Computed values

compound	symmetry	theory	formation energy [eV per atom]
hexagonal Hf₅NiPb₃	P6₃/mcm	r2SCAN+rVV10	-0.24